Calculated properties

Compound & System & Theory & Remark & Result \\
\hline
reaction 38/3 CuAl2(s) + Cu(P(CH3)3)Cp(g) → 8/3 Al4C3(s) + 41/3 CuAl(s) + AlP(s) + 7 H2(g) & - & rev-vdW-DF2 & this method missed its lab check, putting depositions too far uphill & reaction energy without zero-point or thermal corrections -4.44 eV; Gibbs reaction energy at 200 °C, all gases at 1 bar each -8.19 eV; Gibbs reaction energy at 300 °C, all gases at 1 bar each -8.65 eV; Gibbs reaction energy at 400 °C, all gases at 1 bar each -9.12 eV \\
gas-phase dissociation ZrF4(PMe3) → ZrF3(PMe3) + F & - & PBE0-D3(BJ)//ωB97X-D3(BJ) & not checked against measurements & BDE(0 K) 6.50 eV \\
D8m W₅Si₃ & r2SCAN-optimized geometry & r2SCAN with spin–orbit coupling & - & G/A (ballistic) across (001) 0.397 ×10¹⁵ S/m²; G/A (ballistic) across (100) 0.464 ×10¹⁵ S/m²; G/A (ballistic) across (110) 0.446 ×10¹⁵ S/m²; G/A (ballistic) across (101) 0.418 ×10¹⁵ S/m²; G/A (ballistic) across (111) 0.429 ×10¹⁵ S/m² \\
gas-phase dissociative ionization e⁻ + Nb(NtBu)F → NbF⁺ + NtBu + 2 e⁻ & - & ωB97M-V//ωB97X-D3(BJ) & not checked against measurements & thermochemical threshold at 0 K 12.42 eV \\
an adatom of Cu on free-standing monolayer InSe & - & r2SCAN+rVV10 & - & equilibrium charge state at midgap 1 e \\
initially unpassivated aluminum (110) surface with iodine adsorbed to an areal density of 13.3 atoms/nm² & removal of one surface atom as AlI(g), 0.90 nm² surface cell & RPBE//r2SCAN+rVV10 & not checked against measurements; a rebuilt layer, which a real surface needn't reach; an upper bound & E_removal (easiest site found, any ligands from the surface) -0.34 eV \\
diamond cubic Si & sodium–platinum defect pair (Naᵢ–Pt_Si), N↑ − N↓ equivalent to 1 μB at q = 0 and 0 μB at q = -1 & r2SCAN + one-dimensional multiphonon theory with HSE06 coupling & the spin is unsure; such values missed their lab check badly, and real capture can be far faster & direct MPE electron capture cross section at 300 K (initial charge 0) 1.1e-15 cm² \\
amorphous InGaZnO₄ & O atom (bonded to 1 In, 1 Ga and 1 Zn; 3.51 Å from the defect) at an O vacancy (charge +2; the missing O was bonded to 1 Ga and 2 Zn; nearest metals Zn at 2.3 Å, Zn at 3.0 Å, Ga at 3.4 Å, Zn at 3.5 Å and Ga at 3.6 Å) & r²SCAN & such values missed their lab check; a learned potential made the glass; includes a lasting rearrangement of the glass & ¹⁷O C_Q 4.87 MHz; electric field gradient asymmetry parameter 0.33 \\
bare Ru(0001) & H2O adsorbed on a full inhibitor layer of hexafluoroacetylacetone (enol) (bound by Hhfac → C5HO2F6* + ½ H2; 2.5 per nm²), 1.57 nm² cell & r2SCAN+rVV10 & includes a rearrangement of the surface & minimum interatomic distance between O of the adsorbed molecule and Ru of the substrate surface 2.16 Å; minimum interatomic distance between H of the adsorbed molecule and O of the substrate surface 1.57 Å; minimum interatomic distance between H of the adsorbed molecule and F of the substrate surface 2.14 Å; maximum fractional increase in the molecule's O-H bond length upon adsorption 5 %; net charge of the adsorbed molecule by Bader charge analysis 0.09 e \\
amorphous In-Ga-Zn oxide (In:Ga:Zn = 2:2:1) & Ga atom (bonded to 4 O at 1.82 to 1.92 Å), defect-free, quenched sample 7 & LAK on r2SCAN geometries & such values missed their lab check; a learned potential made the glass & NQCC C_Q for Ga-71 -25.7 MHz \\
gas-phase ion-pair formation e⁻ + V(OiPr)2 → V(OiPr)⁺ + OiPr⁻ + e⁻ & - & r2SCAN-D4//ωB97X-D3(BJ) & not checked against measurements & thermochemical threshold at 0 K 9.37 eV \\
rutile-phase GeO₂ & stress-free, space group P42/mnm, the ideal rutile cell's axes a ≤ b, single domain at 0 K and fixed strain & LDA & the same calculation in r2SCAN+rVV10 missed its lab check & b-axis relative permittivity between −1 and +1 MV/cm 14.3; field-induced polarization along b at 1 MV/cm 1.18 μC/cm2; energy storage density at 1 MV/cm along b 0.59 J/cm³ \\
vacant O site in amorphous In–Zn oxide (In:Zn = 1:1) & structure 3, 162 atoms per cell & DD-PBE0 + transition-state theory with r2SCAN prefactors & a learned potential made the glass; not checked against measurements & Ea of defect diffusion in charge state +2, 100–400 °C 0.89 eV; log10 of the diffusion prefactor in cm²/s (charge +2, 100 to 400 °C) -3.4 \\
amorphous In-Ga-Zn oxide (In:Ga:Zn = 2:1:1) & In atom (bonded to 6 O; to 5 O without the defect; 3.16 Å from the defect) at interstitial H (charge -1; as H on metal; nearest metals In at 1.8 Å, Ga at 2.4 Å, In at 2.6 Å, In at 3.2 Å and Zn at 3.4 Å) & LAK on r2SCAN geometries & such values missed their lab check, which had only other elements; a learned potential made the glass; usually not the lowest form at this charge; includes a lasting rearrangement of the glass & ¹¹⁵In quadrupole coupling C_Q (eQV_zz/h) -143 MHz \\
gaseous ZrCl3(OEt) & name: trichloro(ethoxo)zirconium & r2SCAN-D4//ωB97X-D3(BJ) & not checked against measurements & VIE 10.32 eV; adiabatic ionization energy 9.96 eV; VEA 0.25 eV; adiabatic electron affinity (EA_a) 0.94 eV; anion vertical electron detachment energy (VEDE) 1.79 eV \\
hydroxylated β-Ga2O3(010), with 5.8 terminal OH and 5.8 bridging OH per nm² & C atom (in C6H18HfN3; bonded to 3 H and N; one of 6 alike) of the adsorbed product of the step O-H* + Hf(NMe2)4 → O-Hf(NMe2)3* + HNMe2, coverage 0.73 per nm² & r2SCAN on r2SCAN+rVV10 geometries & the product may have lower forms & net Bader charge of the carbon atom in the ground state 0.37 e; C Bader charge (core-hole state, incl. hole charge) -0.76 e; Bader electrons gained by the adsorbate upon core-hole creation (overestimates the charge transfer) 0.15; spread of initial-state C 1s binding-energy shifts over like sites (maximum minus minimum) 0.59 eV \\